First-principles data

rVV10 predicts that a two-dimensional crystal of RhTeBr in C2/m (3-layer slab) has a cleavage energy of 0.44 J/m2.
r2SCAN meta-GGA predicts that CdGa4Sb4Te in Cm has a volume of 30.0 Å³/atom.
DFT-LDA predicts that Sb2TeSeBr2 in Pm has a volume of 29.8 Å³/atom.
EAM (force field) gives Fe5Pt4Pd in P2/m (remark: without LO-TO splitting) a highest zone-center phonon frequency of 253 cm-1.
rev-vdW-DF2 gives a two-dimensional crystal of As5P in Aem2 (number of layers: 1) (remark: doubtful) an electron affinity of 4.05 eV.
PET-OMAD-S (machine-learned potential) gives a neutral Zr antisite on the Sn site (Zr(Sn)) in a sheet of ZrTiSnS6 (36-atom simulation cell, with respect to the elemental phases) (remark: doubtful) a formation energy of -3.89 eV.
AM05 gives WTlO4 in Cmmm a volume of 14.4 Å³/atom.
DFT (PBEsol) predicts that a neutral Fe vacancy (V(Fe)) in FeCo2Pt in P4/mmm (supercell size: 32 atoms) has a density of states within about 0.4 eV of the Fermi level of 1.154 states/eV per atom, a spin polarisation near the Fermi level of -43.32 %, a net spin moment of the cell of 48.41 μB and a largest spin moment on one atom of 2.852 μB.